{"compound": "K1 O2 Tm1", "space_group": "R-3m", "method": "HSEsol", "magnetic moment [μ_B/atom]": 0.50}
{"compound": "TiOsFeAl", "space_group": "F-43m", "system": "+3.6% biaxial strain in the (001) plane", "method": "HSE12s", "magnetic moment [μ_B/atom]": 0.75}
{"compound": "Pt2 Se10 Sn2 V1", "space_group": "P-3m1", "method": "r2SCAN+D3(BJ)", "magnetic moment [μ_B/atom]": 0.08}
{"compound": "Cu4 Ni3 Ru1", "space_group": "Cmm2", "method": "HISS", "magnetic moment [μ_B/atom]": 0.60}
{"compound": "Ga1 Hf3 Mn1 Sb2 Zr2", "space_group": "Amm2", "system": "antiferromagnetic order between adjacent (100) planes", "method": "GGA-PBEsol", "magnetic moment [μ_B/atom]": 0.00}
{"compound": "Au2 Co6 In3 Pd1", "space_group": "P3m1", "method": "GGA-PBEsol", "magnetic moment [μ_B/atom]": 0.75}
{"compound": "Fe3 Pt1 Si4", "space_group": "R3", "method": "GGA-PBEsol", "magnetic moment [μ_B/atom]": 0.25}
{"compound": "Mn1 Sc1 Si1", "space_group": "Pnma", "system": "keeping the ScMnGe lattice", "method": "GGA-PBEsol", "magnetic moment [μ_B/atom]": 0.00}
{"compound": "Co1 Ir3", "space_group": "I4/mmm", "system": "+1% uniaxial deformation along [001]", "method": "HSE", "magnetic moment [μ_B/atom]": 0.68}
{"compound": "Co3 Fe2 Re3", "space_group": "Pm", "method": "r²SCAN", "remark": "doubtful", "magnetic moment [μ_B/atom]": 0.15}
{"compound": "C6H14Cl4CoAs2", "space_group": "P21/c", "method": "HSE06+D3", "magnetic moment [μ_B/atom]": 0.11}
{"compound": "Fe6 Mn5 Ni1", "space_group": "Immm", "system": "keeping the Fe6Pt5Ni lattice", "method": "r²SCAN", "remark": "doubtful: the run may have ended in a false, metastable or unconverged electronic or spin state", "magnetic moment [μ_B/atom]": 3.04}
{"compound": "Eu1 Ir1 Pb1", "space_group": "P4/nmm", "system": "at a pressure of 4 GPa", "method": "PBEsol+SOC", "magnetic moment [μ_B/atom]": 2.26}
{"compound": "Hf1 S6 V1 Zr1", "space_group": "R3", "method": "HSE06+D3(BJ)", "magnetic moment [μ_B/atom]": 0.12}
{"compound": "Ag1 Au1 Er1", "space_group": "I4mm", "method": "HISS", "magnetic moment [μ_B/atom]": 1.01}
{"compound": "VSn4S4Se6", "space_group": "P3m1", "method": "rev-vdW-DF2", "magnetic moment [μ_B/atom]": 0.07}
{"compound": "V3Te4", "space_group": "C2/m", "method": "r²SCAN", "magnetic moment [μ_B/atom]": 0.96}
{"compound": "MgVCo4Ga2", "space_group": "P4/mmm", "method": "vdW-DF-cx", "magnetic moment [μ_B/atom]": 0.13}
{"compound": "Cr3 Hf2 N6 Nb1", "space_group": "P3m1", "system": "at a pressure of 7.5 GPa", "method": "r²SCAN", "magnetic moment [μ_B/atom]": 0.61}
{"compound": "NiWO4", "space_group": "P2/c", "method": "WC", "magnetic moment [μ_B/atom]": 0.33}
{"compound": "TiMnCo4", "space_group": "F-43m", "system": "-1.5% biaxial strain in the (001) plane", "method": "r²SCAN", "remark": "doubtful", "magnetic moment [μ_B/atom]": 1.49}
{"compound": "FeGe2", "space_group": "I4/mcm", "system": "+1.5% shear strain between [110] and [001]", "method": "AM05+SOC", "magnetic moment [μ_B/atom]": 0.36}
{"compound": "iron antimonate (FeSbO4)", "space_group": "I41md", "system": "(001) plane strained biaxially by +1.2%", "method": "r2SCAN+rVV10", "magnetic moment [μ_B/atom]": 0.00}
{"compound": "CrPd6In", "space_group": "P4/mmm", "method": "GGA-PBEsol", "magnetic moment [μ_B/atom]": 0.00}
{"compound": "Hf3Co3Cu4", "space_group": "P3m1", "method": "optPBE-vdW", "magnetic moment [μ_B/atom]": 0.49}
{"compound": "C4 Fe8 Ga1", "space_group": "I4/m", "method": "GGA-PBEsol", "magnetic moment [μ_B/atom]": 0.75}
{"compound": "Pd3 V1", "space_group": "Pm-3m", "method": "AM05", "magnetic moment [μ_B/atom]": 0.31}
{"compound": "Ag1 Al5 Co2 Ni2", "space_group": "P2/m", "system": "keeping the Co2Ni2CuAl5 lattice", "method": "LDA", "magnetic moment [μ_B/atom]": 0.00}
{"compound": "neptunium trichloride (NpCl3)", "space_group": "P63/m", "method": "revM06", "magnetic moment [μ_B/atom]": 1.00}
{"compound": "alpha-oxygen", "method": "mTASK", "magnetic moment [μ_B/atom]": 1.00}
{"compound": "Co3 Fe2", "space_group": "P3m1", "method": "GGA-PBEsol", "remark": "doubtful", "magnetic moment [μ_B/atom]": 1.91}
{"compound": "Fe2CoPd", "space_group": "Cmmm", "system": "+0.5% biaxial strain in the (001) plane", "method": "GGA-PBEsol", "magnetic moment [μ_B/atom]": 1.87}